Task: estimate the PBEsol ΔSCF on r²SCAN+rVV10 geometries result for a surface Zr atom (bonded to 6 O, and to F of the adsorbate; 1.6 Å below the adsorbate-free surface's top heavy atom; one of 2 alike) beside reacted ClF3 (split into ClF (on O and Zr) and 2 × F (on Zr)) on bare monoclinic ZrO2(-111) (coverage 0.75 per nm²) (remark: its lab check passed, but had no case like this; its calibration, in a metal, may not carry over; other products may be lower; less sure for a transition metal in a compound).
Answer: Zr 3d5/2 binding energy (referenced to the vacuum level of the adsorbate-free surface, calibrated to one measured line) 186.47 eV